Computed values

PbP2Te4 (R-3m) (with the lattice vectors of PbAs2Te4) was studied in rVV10 (remark: without LO-TO splitting), where its ω_max(Γ) equals 225 1/cm.
CdAsS2Br (C2/m) was studied in AM05, where its V/N equals 23.5 Å³/atom.
Ba3Pd3Zn3CdSi2 (Cm) was studied in MACE-MPA-0 (machine-learned potential), where its Hill shear modulus equals 15.93 GPa, its aggregate Young's modulus Y (VRH) equals 42.24 GPa, its ν_VRH equals 0.326, its longitudinal sound velocity vl (polycrystalline) equals 3.207 km/s, its vt (polycrystal) equals 1.629 km/s and its elastic-constant Debye temperature TD equals 185.2 K.
the Ta-Al compound TaAl (P63/mmc) was studied in optB88-vdW, where its V/N equals 17.3 Å³/atom.